Simulation summary

RhPt (#166), nickel substitutional on platinum (NiPt), 12.5% Ni | DFT (PBEsol) | density of electronic states g(E) within roughly 0.4 eV on either side of the Fermi level: 1.546 states/eV per atom | spin polarisation in the vicinity of the Fermi level: -3.34 %